Computed values

Q: What does r2SCAN give for In5PtLa (space group P4/mmm)?
A: The ε2 at 0.5 eV excluding the intraband (Drude) term is 49, the ε2 at 0.75 eV excluding the intraband (Drude) term is 32, the ε2 at 1 eV excluding the intraband (Drude) term is 28, the ε2 at 1.25 eV excluding the intraband (Drude) term is 27, the ε2 at 1.5 eV excluding the intraband (Drude) term is 26 and the ε2 at 2 eV excluding the intraband (Drude) term is 25.